Calculated properties

* Mo1 Se2 Te2 W1 [P3m1], 1/1 superlattice: rev-vdW-DF2 calculated density 8.357 g/cm3, mean distance to the closest neighbouring atom 2.615 Å, unit-cell edge length a 3.424 Å, c 13.56 Å, average nearest-neighbor distance around W (CN = 6) 2.647 Å, average nearest-neighbor distance around Mo (CN = 6) 2.641 Å